DFT results

Compound, Case, Method, Remark, C_Q (e²qQ/h) of ⁷¹Ga [MHz]
a-InGaZnO4 at a low density of 4.75 g/cm³, "Ga atom (bonded to 4 O at 1.81 to 1.95 Å), no defects, quench #1", r2SCAN with semicore states, such values missed their lab check; a learned potential made the glass, 26.6